Formula & System & Method & Remark & Standard deviation over atoms of the initial-state Zn 1s shift [eV] & Lowest initial-state Zn 1s binding-energy shift (relative to their mean) [eV] & Highest initial-state Zn 1s binding-energy shift (relative to their mean) [eV] \\
\hline
amorphous oxide with a metal composition of In:Ga:Zn = 1:1:2 & 36 Zn atoms, pristine, quenched model 8 & r2SCAN & not checked against measurements; a learned potential made the glass & 0.28 & -0.55 & 0.52 \\
amorphous In-Zn oxide (In:Zn = 1:5) & 60 Zn atoms, defect-free, quenched sample 4 & r2SCAN & not checked against measurements; a learned potential made the glass & 0.26 & -0.51 & 1.07 \\